Calculated properties

rev-vdW-DF2 run on a single Zr adatom on bare tetragonal W2N(001), of the β-Mo2N type (remark: the surface is metastable, as it has a lower form) finished: distance to the nearest N atom (at its lowest site) = 2.06 Å, height above the clean surface's outermost atom (at its lowest site) = 1.67 Å, Bader charge (at its lowest site) = 0.91 e, magnitude of its Hirshfeld spin moment (at its lowest site) = 0.00 μB